DFT results

Within HSE06 hybrid DFT, Ti substituting for Ta (10-fold site) in Ta2Si (Pnma) (1 in 16) is found to have a substitution energy of -0.36 eV. Within DFT (PBEsol), Mg substituting for Ti in TiPdSi (Pnma) (1 in 8) is found to have a substitution energy of 1.40 eV. Within r2SCAN+D3(BJ)-ATM, vanadium substituting for Hf in HfO2 (P4_2/nmc) (sublattice concentration 1/16) is found to have a substitution energy of 3.94 eV. Within r2SCAN meta-GGA, Mg substituting for Mo (MgMo) in A15 Mo3Sn (Pm-3n) (sublattice concentration 1/24) is found to have a substitution energy of 0.78 eV. Within DFT (PBEsol), Sn substituting for Ga (SnGa) in ordered In0.25Ga0.75P0.25Sb0.75 (R3m) (sublattice concentration 1/12) is found to have a substitution energy of 0.78 eV. S substituting for N (SN) in antiperovskite PdCu3N (sublattice concentration 1/8) was studied in HSE06 hybrid DFT, where its substitution energy equals 0.58 eV. In substituting for Au (InAu) (next to 6 Al and 4 Au) in Au3Al2 (Pnma) (sublattice concentration 1/24) was studied in MACE-MPA-0 (machine-learned potential), where its substitution energy equals 1.27 eV. Within HSE06 hybrid DFT, Co substituting for Pd (CoPd) (4-fold site) in Y2Pd3RhGe4 (C222) (sublattice concentration 1/9) is found to have a substitution energy of 1.10 eV.